First-principles data

crystal & symmetry & case & theory & remark & E(α = 1 μm⁻¹) [eV] \\
\hline
Bi2SeS2 & R-3m & - & r2SCAN with independent particles and HSE06's gap, where absorption reaches 1 per μm & by direct transitions alone, 0.53 eV above the indirect gap & 2.15 \\
LuMoO4 & P-1 & - & r2SCAN with independent particles and HSE06's gap, where absorption reaches 1 per μm & by direct transitions alone, 0.09 eV above the indirect gap & 2.05 \\
MgZnS2 & P-4m2 & - & r2SCAN with independent particles and HSE06's gap, where absorption reaches 1 per μm & - & 3.83 \\
Ca2Hf7O16 & R-3 & gap: HSE06, wavelength: 589, thickness: 500 & r2SCAN with independent particles and HSE06's gap, where absorption reaches 1 per μm & by direct transitions alone, 0.23 eV above the indirect gap & 6.24 \\
Sb2AsS2 & C2/m & - & r2SCAN with independent particles and HSE06's gap, where absorption reaches 1 per μm & by direct transitions alone, 0.28 eV above the indirect gap & 0.65 \\
Ti2V4O9 & P-3c1 & gap: own, wavelength: 1200, thickness: 50 & r2SCAN+U with independent particles and r2SCAN+U's gap, where absorption reaches 1 per μm & - & 0.99 \\
MgGeP2 & I-42d & - & r2SCAN with independent particles and HSE06's gap, where absorption reaches 1 per μm & 0.65 eV above the gap & 2.76 \\
lanthanum stannate pyrochlore & - & - & r2SCAN with independent particles and HSE06's gap, where absorption reaches 1 per μm & 0.49 eV above the gap & 4.89 \\
La7Nb3W4O30 & P-1 & - & r2SCAN with independent particles and HSE06's gap, where absorption reaches 1 per μm & - & 5.00 \\
Al2Se5 & C2/m & - & r2SCAN with independent particles and HSE06's gap, where absorption reaches 1 per μm & by direct transitions alone, 0.48 eV above the indirect gap & 2.47 \\
hexagonal YGaO3 & P63cm & - & r2SCAN with independent particles and HSE06's gap, where absorption reaches 1 per μm & - & 5.00 \\
CuInSeS & I212121 & gap: HSE06, wavelength: 1310, thickness: 500 & r2SCAN with independent particles and HSE06's gap, where absorption reaches 1 per μm & - & 1.10 \\
CdBe4Te5 & I-4 & gap: HSE06, wavelength: 589, thickness: 500 & r2SCAN with independent particles and HSE06's gap, where absorption reaches 1 per μm & by direct transitions alone, 0.63 eV above the indirect gap & 3.43 \\
InAlTe3 & Cc & - & r2SCAN with independent particles and HSE06's gap, where absorption reaches 1 per μm & by direct transitions alone, 0.29 eV above the indirect gap & 1.91 \\
orthorhombic copper zinc silicon sulfide & - & gap: HSE06, wavelength: 1550, thickness: 500 & r2SCAN+rVV10 with independent particles and HSE06's gap, where absorption reaches 1 per μm & - & 2.99 \\
alpha-arsenic tritelluride & - & - & an independent-particle absorption spectrum (r2SCAN+rVV10, shifted to G0W0's gap) & by direct transitions alone, 0.10 eV above the indirect gap & 0.85 \\
Tl2CdSnTe4 & I-42m & gap: own, wavelength: 589, thickness: 500 & r2SCAN with independent particles and HSEsol's gap, where absorption reaches 1 per μm & by direct transitions alone, 0.69 eV above the indirect gap & 1.37 \\
AlGeO3 & P-31m & gap: HSE06, wavelength: 193, thickness: 500 & r2SCAN with independent particles and HSE06's gap, where absorption reaches 1 per μm & - & 5.07 \\
KSi3As3 & Pbam & - & an independent-particle absorption spectrum (r2SCAN, shifted to G0W0's gap) & by direct transitions alone, 0.06 eV above the indirect gap & 2.45 \\
ZrGe2O6 & P-31m & - & r2SCAN with independent particles and HSE06's gap, where absorption reaches 1 per μm & by direct transitions alone, 0.17 eV above the indirect gap & 5.50 \\
Zn3Ta2O8 & C2/c & gap: G0W0, wavelength: 589, thickness: 500 & r2SCAN with independent particles and G0W0's gap, where absorption reaches 1 per μm & by direct transitions alone, 0.21 eV above the indirect gap & 6.09 \\
yttrium pyrogermanate & P43212 & - & r2SCAN with independent particles and HSE06's gap, where absorption reaches 1 per μm & - & 5.87 \\
CaY2Ge4O12 & Cmme & - & r2SCAN with independent particles and HSE06's gap, where absorption reaches 1 per μm & - & 5.41 \\
CdZn3Se4 & P-43m & - & r2SCAN with independent particles and HSE06's gap, where absorption reaches 1 per μm & - & 2.07 \\
CdTiO3 & Pnma & gap: HSE06, wavelength: 589, thickness: 500 & r2SCAN with independent particles and HSE06's gap, where absorption reaches 1 per μm & - & 3.98 \\
barium dititanate & Cmcm & gap: HSE06, wavelength: 589, thickness: 500 & r2SCAN with independent particles and HSE06's gap, where absorption reaches 1 per μm & by direct transitions alone, 0.33 eV above the indirect gap & 4.00 \\
yttrium sesquitelluride & Fddd & - & r2SCAN+D4 with independent particles and HSE06's gap, where absorption reaches 1 per μm & 0.88 eV above the gap & 2.10 \\
monoclinic zinc tungstate & - & gap: HSE06, wavelength: 589, thickness: 500 & r2SCAN with independent particles and HSE06's gap, where absorption reaches 1 per μm & by direct transitions alone, 0.14 eV above the indirect gap & 4.61 \\
BeZnSi2P4 & I-4 & - & r2SCAN+rVV10 with independent particles and HSE06's gap, where absorption reaches 1 per μm & 0.99 eV above the gap & 2.94 \\
vanadium(III) oxide & Ibca & - & r2SCAN+U with independent particles and r2SCAN+U's gap, where absorption reaches 1 per μm & - & 1.21 \\
Ba2Mg(BO3)2 & R-3m & gap: HSE06, wavelength: 420, thickness: 500 & r2SCAN with independent particles and HSE06's gap, where absorption reaches 1 per μm & 0.60 eV above the gap & 7.21 \\
ferrous titanate & P-1 & - & r2SCAN+U with independent particles and r2SCAN+U's gap, where absorption reaches 1 per μm & by direct transitions alone, 0.07 eV above the indirect gap & 2.05 \\